| Formula | Symmetry | Case | Functional | Remark | Result |
|---|---|---|---|---|---|
| rock-salt ZrN | Fm-3m, No. 225 | vacancy-platinum pair (Va_Zr–Pt_Zr), lowest-energy state along the hop path | RPBE | not checked against measurements | relaxation volume 3.5 Å3 |
| monoclinic ZrO2 | P2_1/c, No. 14 | silicon-niobium pair (Si_Zr–Nb_Zr), most stable geometry for each charge state | DD-r2SCAN | not checked against measurements | trace of the relaxation volume tensor for q = +1, EF at the VBM -5.4 Å3; relaxation volume ΔV_rel of the +1 charge state, Fermi energy at the conduction band edge -5.1 Å3; sensitivity of the defect formation energy to biaxial tensile strain in the (001) plane, charge state +1, electron chemical potential at the VBM 178 meV/%; slope of defect formation energy vs. tensile strain, uniaxial stress along [100], charge +1, Fermi level at the valence band edge 26 meV/% |
| wurtzite GaN | P63mc | Fe on Ga's site next to Ge on Ga's site, in its lowest form at each charge | DFT-HSE06 | not checked against measurements | trace of the relaxation volume tensor for q = +1, EF at the VBM 0.1 Å3; relaxation volume ΔV_rel of the +1 charge state, Fermi energy at the conduction band edge 6.2 Å3; sensitivity of the defect formation energy to biaxial tensile strain in the (001) plane, charge state +1, electron chemical potential at the VBM -29 meV/%; lowest slope of formation energy vs. tensile strain among defect orientations, uniaxial stress along [100], charge +1, Fermi level at the valence band maximum -11 meV/%; maximum strain derivative of the defect formation energy over orientations, uniaxial tension along [100], charge state +1, Fermi level at the VBM -8 meV/% |
| Si | - | oxygen-sulfur pair (O_i–S_Si), most stable geometry for each charge state | DFT-HSE06 | - | trace of the relaxation volume tensor for q = +1, EF at the VBM 13.2 Å3; relaxation volume ΔV_rel of the +1 charge state, Fermi energy at the conduction band edge 10.4 Å3; lowest (most negative or least positive) strain derivative of the formation energy among defect orientations, (001) biaxial tension, charge state +1, Fermi level at the valence band maximum -115 meV/%; biaxial strain coefficient of the defect formation energy ((001) plane, tensile positive), highest value over all orientations, charge state +1, Fermi energy at the valence-band edge -91 meV/%; lowest slope of formation energy vs. tensile strain among defect orientations, uniaxial stress along [110], charge +1, Fermi level at the valence band maximum -146 meV/%; maximum strain derivative of the defect formation energy over orientations, uniaxial tension along [110], charge state +1, Fermi level at the VBM 39 meV/% |
| 4H-SiC | - | fluorine-vacancy pair (F_i–Va_Si), most stable geometry for each charge state | DFT-HSE06 | the spin is unsure; not checked against measurements | V_rel (q = 0) 7.4 Å3; strain derivative of the formation energy in charge state 0 under tensile biaxial strain in the (001) plane -163 meV/%; dE_f/dε (uniaxial stress ∥ [100], tensile ε > 0, q = 0) -65 meV/% |
| CaF2 | Fm-3m | Na on Ca's site next to Na on Ca's site, in its lowest form at each charge | DFT-HSE06 | not checked against measurements | trace of the relaxation volume tensor for q = -1, EF at the VBM 5.6 Å3; relaxation volume ΔV_rel of the -1 charge state, Fermi energy at the conduction band edge -6.6 Å3 |
| zinc-blende ZnS | F-43m, No. 216 | vacancy-beryllium pair (Va_Zn–Be_Zn), lowest-energy state along the hop path | DFT-HSE06 | not checked against measurements | trace of the relaxation volume tensor for q = -2, EF at the VBM -19.2 Å3; relaxation volume ΔV_rel of the -2 charge state, Fermi energy at the conduction band edge -39.5 Å3 |
| GaAs | - | bismuth-on-gallium substitution (Bi_Ga), most stable geometry for each charge state | DD-r2SCAN | - | trace of the relaxation volume tensor for q = +1, EF at the VBM 22.0 Å3; relaxation volume ΔV_rel of the +1 charge state, Fermi energy at the conduction band edge 40.2 Å3; sensitivity of the defect formation energy to biaxial tensile strain in the (001) plane, charge state +1, electron chemical potential at the VBM -118 meV/%; slope of defect formation energy vs. tensile strain, uniaxial stress along [110], charge +1, Fermi level at the valence band edge -58 meV/% |
| α-quartz SiO2 | - | hydrogen-gallium pair (H_i–Ga_Si), most stable geometry for each charge state | DFT-r2SCAN | the pair may not be bound; not checked against measurements | trace of the relaxation volume tensor for q = -2, EF at the VBM 20.2 Å3; relaxation volume ΔV_rel of the -2 charge state, Fermi energy at the conduction band edge -9.6 Å3; sensitivity of the defect formation energy to biaxial tensile strain in the (001) plane, charge state -2, electron chemical potential at the VBM -106 meV/%; lowest slope of formation energy vs. tensile strain among defect orientations, uniaxial stress along [100], charge -2, Fermi level at the valence band maximum -59 meV/%; maximum strain derivative of the defect formation energy over orientations, uniaxial tension along [100], charge state -2, Fermi level at the VBM -37 meV/% |
| α-Al2O3 | R-3c | F on O's site next to Y on Al's site, in its lowest form at each charge | DFT-r2SCAN | not checked against measurements | trace of the relaxation volume tensor for q = -1, EF at the VBM 18.6 Å3; relaxation volume ΔV_rel of the -1 charge state, Fermi energy at the conduction band edge 10.7 Å3; sensitivity of the defect formation energy to biaxial tensile strain in the (001) plane, charge state -1, electron chemical potential at the VBM -726 meV/%; lowest slope of formation energy vs. tensile strain among defect orientations, uniaxial stress along [100], charge -1, Fermi level at the valence band maximum -296 meV/%; maximum strain derivative of the defect formation energy over orientations, uniaxial tension along [100], charge state -1, Fermi level at the VBM -190 meV/% |
| InP | - | phosphorus-phosphorus pair (P_In–P_In), most stable geometry for each charge state | DFT-r2SCAN | - | trace of the relaxation volume tensor for q = -2, EF at the VBM -11.9 Å3; relaxation volume ΔV_rel of the -2 charge state, Fermi energy at the conduction band edge -39.3 Å3; lowest (most negative or least positive) strain derivative of the formation energy among defect orientations, (001) biaxial tension, charge state -2, Fermi level at the valence band maximum -30 meV/%; biaxial strain coefficient of the defect formation energy ((001) plane, tensile positive), highest value over all orientations, charge state -2, Fermi energy at the valence-band edge 190 meV/%; lowest slope of formation energy vs. tensile strain among defect orientations, uniaxial stress along [110], charge -2, Fermi level at the valence band maximum -34 meV/%; maximum strain derivative of the defect formation energy over orientations, uniaxial tension along [110], charge state -2, Fermi level at the VBM 117 meV/% |
| monoclinic HfO2 | P21/c | W on Hf's site next to Y on Hf's site, in its lowest form at each charge | DD-r2SCAN | not checked against measurements | trace of the relaxation volume tensor for q = -1, EF at the VBM 5.7 Å3; relaxation volume ΔV_rel of the -1 charge state, Fermi energy at the conduction band edge 4.4 Å3 |
| hafnon (HfSiO4) | - | zinc in an interstitial position (Zn_i), lowest-energy state along the hop path | DFT-HSE06 | not checked against measurements | V_rel (q = 0) 13.0 Å3 |
| AlN | - | vacancy-yttrium pair (Va_N–Y_Al), most stable geometry for each charge state | DFT-r2SCAN | not checked against measurements | trace of the relaxation volume tensor for q = +1, EF at the VBM 9.4 Å3; relaxation volume ΔV_rel of the +1 charge state, Fermi energy at the conduction band edge 16.2 Å3; sensitivity of the defect formation energy to biaxial tensile strain in the (001) plane, charge state +1, electron chemical potential at the VBM -138 meV/%; lowest slope of formation energy vs. tensile strain among defect orientations, uniaxial stress along [100], charge +1, Fermi level at the valence band maximum -65 meV/%; maximum strain derivative of the defect formation energy over orientations, uniaxial tension along [100], charge state +1, Fermi level at the VBM -18 meV/% |
| C | Fd-3m, No. 227 | vacancy-sulfur pair (Va_C–S_C), most stable geometry for each charge state | DFT-HSE06 | - | V_rel (q = 0) 1.0 Å3; strain derivative of the formation energy in charge state 0 under tensile biaxial strain in the (001) plane -49 meV/%; strain derivative of the defect formation energy for uniaxial stress along [110] (tensile strain positive), charge state 0, minimum over defect orientations -189 meV/%; highest slope of formation energy vs. tensile strain among defect orientations, uniaxial stress along [110], charge 0 140 meV/% |
| CaSi2 | R-3m, No. 166 | vacancy-oxygen pair (Va_Ca–O_i), in a hole beside the vacant site | DFT-r2SCAN | probably only metastable against splitting into two defects | relaxation volume V_rel calculated with a supercell of 192 lattice sites 3.8 Å3; nearest defect atom–Si distance 1.63 angstrom; d(O–vac) 2.46 angstrom; Bader charge on the O point-defect atom -1.60 e |